Simulation summary

formula, space group, case, method, remark, result
GaN, -, "substitutional cobalt impurity at the gallium site, charge +1, spin 5/2, about C3v symmetry, nucleus: Co with 4 N at 1.90 to 1.91 Å, part of the defect and with the most spin", HSE06 hybrid DFT, not checked against measurements, ⁵⁹Co nuclear quadrupole coupling constant 4.92 MHz; EFG asymmetry (Vxx − Vyy)/Vzz 0.00
Si2N2O, Cmc2_1, "substitutional cobalt impurity at the silicon site, charge +1, spin 3, about C1 symmetry, nucleus: Co with 1 O at 1.74 Å and 3 N at 1.80 to 1.91 Å, part of the defect and with the most spin", r2SCAN on HSE06 geometries, not checked against measurements, ⁵⁹Co nuclear quadrupole coupling constant 69.1 MHz
hexagonal La2O3, P-3m1, "Co on La's site, charge 0, spin 2, about Cs symmetry, nucleus: Co with 4 O at 1.83 to 1.95 Å, part of the defect and with the most spin", PBEsol on HSE06 geometries, not checked against measurements, ⁵⁹Co nuclear quadrupole coupling constant 116 MHz